First-principles data

| compound | symmetry | system | method | remark | result |
|---|---|---|---|---|---|
| Sr2ZnO3 | P-3m1 | on the lattice of Ca2ZnO3 | PBEsol | - | bulk modulus 215 GPa |
| Ga4InCu2 | C2/m, no. 12 | +3% biaxial strain in the (100) plane | r2SCAN | doubtful | strain energy 10.57 meV atom⁻¹ |
| C20H16Br2 | P-1, no. 2 | - | HISS | - | electron band mass 1.56 m_e |
| Li3Pt4Mn | Pmmm, no. 47 | - | HSE06 | - | theoretical bandgap 0.00 eV |
| Zn2Co3Nb | P4/mmm, no. 123 | - | PET-OMat-S (machine-learned potential) | - | bulk modulus 159 GPa |
| Ni3CuHf4Ge8 | I-42m, no. 121 | - | r2SCAN | - | mean atomic volume 15.8 A^3/atom |
| Bi2PtCs2 | Cmcm, no. 63 | on the lattice of Cs2PtSb2 | r2SCAN | - | bulk modulus 18 GPa |
| ordered In0.5Al0.5Ag3 | P4/mmm, no. 123 | - | HSE06 | - | theoretical bandgap 0.00 eV |
| AlBP2 | R3m, no. 160 | - | r2SCAN | - | Voigt–Reuss–Hill shear modulus 74.68 GPa; polycrystalline Young's modulus (Hill) 183.3 GPa; C11 208.4 GPa; C12 49.80 GPa; C13 52.58 GPa |
| Hf2OsIn | P4/mmm | - | PBEsol | - | mean atomic volume 19.2 A^3/atom |
| Al2Fe3Ti | P4/mmm, no. 123 | - | AM05 | - | magnetic moment per atom 0.22 μB/atom |
| Sn2Ge5S7 | R-3m, no. 166 | - | LDA | - | mean atomic volume 20.2 A^3/atom |
| Al4N2AsBi | P3m1 | at 10 GPa | r2SCAN | - | density of states N(E) averaged over approximately E_F ± 0.2 eV 0.208 states/eV per atom |
| AgKO2 | Pmmm, no. 47 | - | HSE06 | - | electron band mass 0.73 m_e |
| Ag2CuPbSe4 | I-4 | - | SevenNet-l3i5 (machine-learned potential) | - | heat of formation -0.12 eV atom⁻¹ |
| SrPbHf2O6 | Imm2 | - | PBEsol | - | absorption edge at α = 10 μm⁻¹ 3.956 eV; reflectance at 589 nm 17.95 %; optical constant n at 589 nm 2.470; k (589 nm) 0.000; optical constant n at 193 nm 2.256; k (193 nm) 1.877 |
| Cd6MgTe7 | R3m, no. 160 | - | PET-MAD-S 1.6+D3(BJ) (machine-learned potential) | - | C44 9.50 GPa; VRH Poisson's ratio 0.373; longitudinal wave velocity of the polycrystalline aggregate 3.130 km/s; transverse acoustic velocity v_T in polycrystalline form 1.408 km/s; θ_D from the mean sound velocity 145.5 K |
| CuAl2S3I | Cm | - | LDA | - | mean atomic volume 21.0 A^3/atom |
| Zr2PtS3Se3 | R3, no. 146 | on the lattice of HfZr2S3Se3 | r2SCAN+D3(BJ) | - | absorption edge at α = 10 μm⁻¹ 1.520 eV; reflectance at 589 nm 37.30 %; optical constant n at 589 nm 3.631; k (589 nm) 1.311; optical constant n at 193 nm 1.789; k (193 nm) 1.614 |
| Sn2Ga3PdMg3 | P-62m, no. 189 | - | AM05 | - | density of states N(E) averaged over approximately E_F ± 0.2 eV 0.343 states/eV per atom |
| Be2CdTe3 | I4/mmm | - | r2SCAN+SOC | doubtful: it includes the strain energy of another functional's geometry | heat of formation 0.04 eV atom⁻¹ |
| ordered Na2Li2Hf0.5Zr0.5O4 | P-1, no. 2 | - | M08-SO | - | theoretical smallest direct gap 6.870 eV |
| NaClF | I4/mmm, no. 139 | +0.8% biaxial strain in the (110) plane | mBEEF | - | theoretical bandgap 2.67 eV |
| In5PdY3 | P-62m, no. 189 | +0.75% uniaxial strain along [1-100] | optPBE-vdW | - | density of states N(E) averaged over approximately E_F ± 0.2 eV 0.337 states/eV per atom |